Computed values

Calculations on Al3In11MgEuF24 (No. 65) with HSEsol yield a ΔEf of -2.55 eV per atom.
With a learned potential, on slabs that it relaxed and DFT didn't, we obtain for ordered Ta7Te3.5Se9.5 (No. 146) a weighted surface energy ⟨γ⟩ from the Wulff construction (slabs optimised with an ML potential, not with DFT) of 0.62 J m-2, a percentage area of the dominant form in the equilibrium habit, from slabs optimised with a machine-learned interatomic potential and not DFT of 44 %, a flatness of the Wulff polyhedron based on surface slabs relaxed only with a machine-learned force field of 2.59, an equilibrium crystal shape (ECS) elongation from MLFF-relaxed slabs without DFT relaxation of 1 and an ECS sphericity from MLFF-relaxed slabs without DFT relaxation of 0.80.
Calculations on Ti6N7 (No. 164) with r2SCAN+rVV10 yield a bulk modulus B of 292 GPa.
Calculations on a (110)-oriented surface of Zn2CdF6 (No. 136) with r2SCAN meta-GGA yield an ionization potential of 8.25 eV.
Calculations on AlK2AsS (No. 55) with HSE06+D3 yield a calculated smallest direct band-gap energy Eg,dir of 2.64 eV, a bandgap calculated with spin–orbit coupling (SOC) of 2.64 eV, a ρ_calc of 2.64 g/cm^3 and an energy relative to the most stable decomposition products of 28 meV atom⁻¹.
Calculations on Mo2IrO6 (No. 136) with r2SCAN meta-GGA yield an energy of the lowest non-ferromagnetic order relative to the ferromagnetic state of 6 meV per magnetic atom.
With r2SCAN+U, we obtain for CrSr3O5 (No. 129) a total magnetic moment per atom of 0.00 μB per atom.
Calculations on Nb5Ga7Li4O10 (No. 187) with r2SCAN meta-GGA yield a ρ_calc of 6.07 g/cm^3, an energy relative to the most stable decomposition products of 46 meV atom⁻¹, a cohesive energy (E_coh) of 5.22 eV per atom and a density of states at the Fermi energy of 0.12 per eV per atom.
Calculations on Al5AgS8 (No. 216) with HSE06 hybrid DFT yield a calculated energy band gap of 2.39 eV.
Calculations on Ba23Sr6NiO30 (P1) with PBE0 yield a ρ_calc of 5.78 g/cm^3.
With HSE06 hybrid DFT, we obtain for Lu2OF4 (P42/m) a calculated energy band gap of 6.86 eV.
With r2SCAN meta-GGA, we obtain for Ga2GeO5 (P-1) a ρ_calc of 5.74 g/cm^3, an energy relative to the most stable decomposition products of 12 meV atom⁻¹ and a cohesive energy (E_coh) of 4.94 eV per atom. In the lab, Ga2GeO5 (Pnnm) shows a density of 4.98 g/cm³.
Calculations on In5Ga3O12 (P63/mmc) with HSE06 hybrid DFT yield a ΔEf of -1.73 eV per atom.
With r2SCAN+rVV10, we obtain for In2Hg3PbTe8 (No. 81) a ρ_calc of 6.96 g/cm^3, an energy relative to the most stable decomposition products of 70 meV atom⁻¹ and a cohesive energy (E_coh) of 2.43 eV per atom.
With HSE06, as a correction to r2SCAN+rVV10, we obtain for a (10-10)-oriented surface of Rh2Rb3I9 (No. 194) (against: TiO2) (remark: about 0.3 eV more on a face of like energy) an IP_HSE06 of 5.71 eV and a HSE06 electron affinity of 4.06 eV.
With r2SCAN+rVV10, we obtain for a (010)-oriented surface of BeZn2S3 (No. 9) a surface formation energy of 0.73 J m-2.